Simulation summary

FeCu2BaS4 (I-42m, no. 121) was studied in SevenNet-0 (machine-learned potential), where its heat of formation equals -0.70 eV/atom.